DFT results

* Cu1 La1 Y1 Zn1 (F-43m): MS2 volume 23.2 Å³ per atom
* tau-manganese aluminum (P4/mmm), under biaxial strain of -2.4% in the (110) plane, other dimensions fixed: HSE03 (remark: doubtful; without LO-TO splitting) highest zone-center phonon 289 cm⁻¹
* Al4 As4 Hg1 S1 (R3m): r2SCAN (remark: without LO-TO splitting) highest zone-center phonon 464 cm⁻¹
* Be4 O1 Se3 (Amm2): r2SCAN+D3(BJ) formation energy -1.11 eV per atom
* α-titanium (P63/mmc), +2% uniaxial deformation along [0001]: AM05 resistivity times mean free path, ρλ (in the basal plane) 13.29 10⁻¹⁶ Ω m², resistivity times mean free path, ρλ (along c) 9.745 10⁻¹⁶ Ω m², energy relative to the unstrained cell 3.612 meV/atom, uniaxial stress, positive in tension 3.128 GPa
* C1 Ga1 Mo2 (R3m): SCAN+rVV10 formation energy -0.12 eV per atom
* Ga1 I5 Na4 (C2/m): PBEsol bulk modulus 18 GPa
* Al1 Hg1 Sc2 (Fm-3m), keeping the Sc2AlIn lattice: PBEsol (remark: without LO-TO splitting) highest zone-center phonon 256 cm⁻¹